{"formula": "rubidium–technetium neutral-atom pair in isolation", "case": "unrestricted formalism, lowest electronic state obtained", "xc": "scalar-relativistic LDA", "remark": "unlike r2SCAN's", "number of excess majority-spin electrons at a distance of 0.3 Å": 2, "number of excess majority-spin electrons at a distance of 1.6 Å": 2, "number of excess majority-spin electrons at a distance of 1.8 Å": 2, "number of excess majority-spin electrons at a distance of 2.2 Å": 2}
{"formula": "chromium–iron neutral-atom pair in isolation", "case": "unrestricted formalism, lowest electronic state obtained", "xc": "scalar-relativistic Hartree-Fock", "remark": "unlike r2SCAN's", "number of excess majority-spin electrons at a distance of 0.2 Å": 0.00}
{"formula": "neutral Os atom interacting with a second neutral Os atom in vacuum", "case": "unrestricted formalism, lowest electronic state obtained", "xc": "scalar-relativistic PBE0", "remark": "unlike r2SCAN's", "number of excess majority-spin electrons at a distance of 0.9 Å": 4}
{"formula": "cobalt–bromine neutral-atom pair in isolation", "case": "unrestricted formalism, lowest electronic state obtained", "xc": "scalar-relativistic PBE0", "remark": "unlike r2SCAN's", "number of excess majority-spin electrons at a distance of 0.5 Å": 2, "number of excess majority-spin electrons at a distance of 1 Å": 0.00}